Simulation summary

ZrVSe3Te (space group P3m1) by mBEEF (remark: doubtful: it includes the strain energy of another functional's geometry) => formation enthalpy -0.98 eV per atom
RbLiMg3O4 (space group Cm) by LDA => formation enthalpy -2.58 eV per atom
Mg4TiSiO8 (space group F-43m) by LDA => formation enthalpy -3.31 eV per atom
wurtzite GaSb by RPA@r²SCAN => formation enthalpy -0.22 eV per atom [expt.: GaSb (F-43m): formation enthalpy -41.8 kJ/mol, or -0.217 eV/atom (298 K)]
HgZn2SeTe2 (space group Imm2) by BEEF-vdW => formation enthalpy -0.36 eV per atom
Hg8S6TeSe (space group Pm) by SOGGA => formation enthalpy -0.15 eV per atom
RhNiSb (space group P4/nmm) by AM05 => formation enthalpy -0.32 eV per atom
TiMo3C2N2 (space group P-3m1) by GGA-PBEsol => formation enthalpy -0.54 eV per atom